Computed values

| crystal | system | method | remark | ¹⁷O quadrupolar coupling constant C_Q [MHz] |
|---|---|---|---|---|
| glassy InGaZnO$_4$ | O atom (bonded to 1 In and 2 Ga; 2.51 Å from the defect) at an O vacancy (charge 0; the missing O was bonded to 3 In and 1 Ga; nearest metals In at 1.9 Å, In at 2.0 Å, In at 2.5 Å, Ga at 2.5 Å and Ga at 2.9 Å) | LAK on r2SCAN geometries | such values missed their lab check; a learned potential made the glass | -3.99 |